Computed values

According to rSCAN, Ca₂PtRhSi₂ [No. 11] (+1.5% biaxial strain in the (001) plane, other dimensions held) has a N(E) within ~0.4 eV of E_F of 0.556 states/eV per atom.